We ran transition-state theory on ωB97M-V//r2SCAN+rVV10 on the reaction O-H* + Ru(EtCp)2 → O-Ru(EtCp)* + EtCpH (Ru(EtCp)2 = bis(ethylcyclopentadienyl)ruthenium) at a full inhibitor layer of (diethylamino)trimethylsilane (bound by SiMe3(NEt2) + H* → SiC3H9* + C4H11N; 2.8 per nm²), less one molecule per cell, on amorphous SiO$_{2}$ surface with an OH density of 4.1 nm⁻² (1.45 nm² cell, gas at 10 Pa) (remark: not checked against measurements; one patch of a glass that a learned potential made; the slab has a lower form; with estimated vibrations) and found that its base-10 logarithm of the product desorption rate constant in s⁻¹ at 250 °C is 10.8.

When the reaction [C6H6N]* + HfCl4 → Cl* + [C6H6N]HfCl3 at a full inhibitor layer of aniline (bound by aniline + OH* → C6H6N* + H2O; 4.6 per nm²) on hydroxylated m-HfO$_{2}$(-111) (2.3 terminal OH/nm², 2.3 bridging OH/nm²) (1.31 nm² cell, gas at 10 Pa) is calculated with transition-state theory on HSE06-D3(BJ)//r2SCAN+rVV10 (remark: not checked against measurements; with estimated vibrations), the base-10 logarithm of the product desorption rate constant in s⁻¹ at 250 °C is 12.6.